Computed values

| crystal | symmetry | system | method | result |
|---|---|---|---|---|
| Ta3GeC | Cmcm | (130) surface | r2SCAN | adsorption energy of whole NH3 in r2SCAN -1.16 eV |
| Si$_{2}$Se | Pmmn | - | HSE06 | calculated band gap 0.19 eV |
| ZrFeSi$_{2}$ | Cmce | - | r2SCAN | volume 14.4 Å³ per atom |
| GaTi$_{3}$N$_{2}$ | P6$_{3}$/mmc | dilute solid solution of tin | r2SCAN | heat of solution of Sn -0.32 eV; heat of solution of Sn at saturation -0.13 eV; change of volume by one atom of Sn 4.0 Å³ |